Calculated properties

## Ti₂MnCu (#225), double counting: fixed, kelvin: 600
PBEsol+DMFT at 600 K with a fixed double counting, paramagnetic results
DMFT spectral gap in the paramagnetic state: 0.0 eV
m*/m_DFT from DMFT: 1.2
DMFT-calculated electronic heat capacity coefficient per f.u.: 10.7 mJ/(mol K²)
largest persistent on-site moment along one axis in the paramagnetic DMFT solution: 0.2 Bohr magnetons
largest equal-time local moment ⟨m_z²⟩^(1/2) from dynamical mean-field theory (DMFT): 1.86 Bohr magnetons

## MgZr2Ru (P4/mmm)
DFT-PBEsol results
formation energy per atom: -0.22 eV atom⁻¹

## lead iodide (#159)
DFT-PBE results
volumetric mass density: 5.36 g/cm^3
cohesive energy of the solid: 2.49 eV atom⁻¹
measured: PbI2 (P-3m1): density 6.2 g/cm³ (300 K), cohesive energy 1.97 eV per atom

## lead sulfite (#11)
r2SCANh results
calculated Eg (direct): 4.43 eV
bandgap calculated with spin–orbit coupling (SOC): 3.83 eV
volumetric mass density: 6.51 g/cm^3
ΔE vs. competing phases: 112 meV per atom
measured: density 6.37 g/cm³ (scotlandite, monoclinic, directly measured)